Simulation summary

crystal, symmetry, system, functional, remark, "avg. phonon-defect scattering rate (ΔIFC only, f = 0.5 THz) [ns⁻¹]", "avg. phonon-defect scattering rate (ΔIFC only, f = 1 THz) [ns⁻¹]", "avg. phonon-defect scattering rate (ΔIFC only, f = 1.5 THz) [ns⁻¹]", "avg. phonon-defect scattering rate (ΔIFC only, f = 2 THz) [ns⁻¹]", "avg. phonon-defect scattering rate (ΔIFC only, f = 3 THz) [ns⁻¹]", "avg. phonon-defect scattering rate (ΔIFC only, f = 4 THz) [ns⁻¹]"
ZnInGaO4, R3m, "Nb on In's site, ordered model, charge +2, no free-carrier scattering, 1e20 defects/cm³", r2SCAN + T-matrix and Boltzmann transport, "this method missed its lab check on dopants that give free carriers; the defect's scattering is probably a little low; the change in the bonds probably reaches beyond the atoms calculated; the real, disordered material conducts heat much less well", 0.024, 0.32, 2.4, 46, 68, 74